crystal	system	theory	remark	result
bare TiN(100)	reaction Mo(cht)(CO)3 → Mo(cht)(CO)2* + CO* (Mo(cht)(CO)3 = tricarbonyl(cycloheptatriene)molybdenum) at a full inhibitor layer of trimethoxy(propyl)silane (bound by Si(nPr)(OMe)3 → SiC5H13O2* + CH3O*; 1.7 per nm²), 1.78 nm² cell	rev-vdW-DF2//r²SCAN+rVV10	not checked against measurements	energy change of reaction from isolated reactants to adsorbed products 0.29 eV
hydroxylated monoclinic HfO2(-111), with 2.3 terminal OH and 2.3 bridging OH per nm²	Mo(CO)6 adsorbed, 1.31 nm² cell, gas at 10 Pa	transition-state theory on rev-vdW-DF2//r²SCAN+rVV10	not checked against measurements	log₁₀ of the equilibrium fractional surface coverage of the undissociated molecule at 250 °C, reactions excluded -8.4
bare Ru(0001)	reaction [C6H4FN]H* + Ru(EtCp)2 → [C6H4FN]Ru(EtCp)* + EtCpH (Ru(EtCp)2 = bis(ethylcyclopentadienyl)ruthenium) at a full inhibitor layer of FC6H4NH2 (bound by FC6H4NH2 → C6H5NF* + ½ H2; 2.5 per nm²), 1.57 nm² cell	r²SCAN+rVV10	-	QTAIM charge of the reacting N atom at the transition state -1.22 e; QTAIM charge of the reacting H atom at the transition state 0.25 e; QTAIM charge of the reacting Ru atom at the transition state 0.82 e; QTAIM charge of the reacting C atom at the transition state -0.12 e
a-Al2O3 slab with 7.2 surface OH per nm²	MoO2Cl2 adsorbed on a full inhibitor layer of trimethoxy(phenyl)silane (bound by SiPh(OMe)3 + H* → SiC8H11O2* + CH4O; 1.8 per nm²), less one molecule per cell,, A = 1.11 nm² per cell	transition-state theory on rev-vdW-DF2//r²SCAN+rVV10	not checked against measurements; one patch of a glass that a learned potential made; the slab has a lower form; with estimated vibrations	Arrhenius activation energy of molecular desorption at 400 °C 1.08 eV; log10 of the rate coefficient for molecular desorption in s⁻¹ at 250 °C 7.4; log10 of the rate coefficient for molecular desorption in s⁻¹ at 400 °C 9.7; log10 of the rate coefficient for molecular desorption in s⁻¹ at 550 °C 11.2
bare W(110) surface	reaction [C6H6N]* + Hf(MeCp)2Me(OMe) → Me* + [C6H6N]Hf(MeCp)2(OMe)* (Hf(MeCp)2Me(OMe) = methoxo(methyl)bis(methylcyclopentadienyl)hafnium) at a full inhibitor layer of aniline (bound by aniline → C6H6N* + ½ H2; 2.7 per nm²), A = 1.48 nm² per cell	r²SCAN+rVV10	not checked against measurements	energy change of reaction from isolated reactants to adsorbed products -1.16 eV
bare Mo(110) surface	reaction Si(OH)(OtBu)3 → Si(OtBu)3* + OH* (Si(OH)(OtBu)3 = tris(tert-butoxy)(hydroxy)silane) at a full inhibitor layer of butanethiol (bound by BuSH → C4H9S* + ½ H2; 5.9 per nm²), A = 1.54 nm² per cell	rev-vdW-DF2//r²SCAN+rVV10	not checked against measurements; a structure isn't fully relaxed; a surface atom is drawn up, over an unknown barrier; from a constrained structure, not a true saddle	ΔE_TS (vs. separated reactants) 8.81 eV; activation energy from the adsorbed state 9.37 eV; ΔE‡ shift of the TS level by the inhibitor (inhibited − uninhibited, best site on each) 10.39 eV
bare Co(0001) surface	reaction Mo(cht)(CO)3 → C10H7MoO3* + H* (by C-H scission; Mo(cht)(CO)3 = tricarbonyl(cycloheptatriene)molybdenum), 0.84 nm² supercell, gas pressure 10 Pa	transition-state theory on optB88-vdW//r²SCAN+rVV10	r2SCAN+rVV10 missed its lab check on sticking probabilities; a higher saddle may lie on the way; a lower path may exist; crowded by its periodic images; other bonds change too; with estimated vibrations	activation energy of the reaction from the adsorbed state, from the local Arrhenius slope at 250 °C 1.01 eV; log10 of the surface reaction rate constant relative to the adsorbed state, k in s⁻¹, T = 250 °C 3.3; log10 of the rate constant of the reverse reaction in s⁻¹ at 250 °C 4.7; log10 of the probability of reaction per gas-surface collision at 250 °C 0.0
bare Cu(111) surface	tricarbonyl(1,3-cyclohexadiene)ruthenium adsorbed on a full inhibitor layer of aniline (bound by aniline → C6H6N* + ½ H2; 5.4 per nm²), 1.48 nm² supercell, gas pressure 10 Pa	transition-state theory on rev-vdW-DF2//r²SCAN+rVV10	not checked against measurements; with estimated vibrations	log₁₀ of the equilibrium fractional surface coverage of the undissociated molecule at 250 °C, reactions excluded -11.1
amorphous SiO2 with 4.1 OH per nm²	Si(NCO)4 adsorbed on a full inhibitor layer of (dimethylamino)trimethylsilane (bound by SiMe3(NMe2) + H* → SiC3H9* + C2H7N; 2.8 per nm²), less one molecule per cell,, 1.45 nm² cell, gas at 10 Pa	transition-state theory on r²SCAN+rVV10	not checked against measurements; one patch of a glass that a learned potential made; the slab has a lower form; with estimated vibrations	log₁₀ of the equilibrium fractional surface coverage of the undissociated molecule at 250 °C, reactions excluded -5.8
bare Rh(111) surface	tetrakis(dimethylamido)hafnium adsorbed on a full inhibitor layer of (dimethylamino)trimethylsilane (bound by SiMe3(NMe2) → SiC5H14N* + ½ H2; 2.0 per nm²), 0.99 nm² supercell, gas pressure 10 Pa	transition-state theory on optB88-vdW//r²SCAN+rVV10	not checked against measurements; its electronic state is in doubt; r2SCAN+rVV10's magnetism here may be an artefact; with estimated vibrations	log₁₀ of the equilibrium fractional surface coverage of the undissociated molecule at 250 °C, reactions excluded -3.9
H-passivated Si(110) with a single H bonded to every outermost Si atom	tricarbonyl(2,3-dimethylbutadiene)ruthenium adsorbed, A = 1.25 nm² per cell	r²SCAN+rVV10	not checked against measurements	non-dissociative adsorption energy (negative if bound) -0.46 eV
clean c-TaN(100), distorted	tetraisopropoxohafnium adsorbed, 1.54 nm² supercell, gas pressure 10 Pa	transition-state theory on rev-vdW-DF2//r²SCAN+rVV10	not checked against measurements; a structure isn't fully relaxed; its electronic state is in doubt; the ideal slab's distortion is peculiar to this cell	log₁₀ of the equilibrium fractional surface coverage of the undissociated molecule at 250 °C, reactions excluded 0.0